Calculated properties

Crystal, Symmetry, Functional, Calculated bandgap energy [eV]
Li2CaPbBr6, R3, TASK, 5.26